Calculated properties

| compound | system | theory | remark | ¹⁷O C_Q [MHz] |
|---|---|---|---|---|
| amorphous-phase InGaZnO₄ | O atom (bonded to 4 In; 2.92 Å from the defect) at an O vacancy holding two H (charge 0; as two H on metals; the missing O was bonded to 3 In and 1 Zn; nearest metals In at 2.1 Å, In at 2.3 Å, Zn at 2.3 Å, In at 2.4 Å and Zn at 2.9 Å) | LAK on r²SCAN geometries | such values missed their lab check; a learned potential made the glass; includes a lasting rearrangement of the glass | 2.26 |